DFT results

- amorphous oxide with a metal composition of In:Ga:Zn = 1:3:6, In atom (neighbours O at 2.06, 2.12, 2.14, 2.21 and 2.28 Å; nearest metal Ga at 3.01 Å; 2.59 Å from the defect) at an O vacancy holding one H (charge 0; as H on metal; the missing O was bonded to 3 In and 1 Zn; nearest metals Zn at 2.3 Å, In at 2.3 Å, In at 2.3 Å, In at 2.6 Å and In at 3.0 Å): LAK on r2SCAN geometries (remark: a learned potential made the glass; it may ionize in a larger cell; this form is never the stable one in HSE06) l = 0 component of the spin population in the atom's PAW augmentation sphere 0.012 electrons, p contribution to the atom's net spin in its projector augmented-wave (PAW) sphere 0.002 electrons, d component of the site-projected spin magnetisation (PAW sphere) 0.000 electrons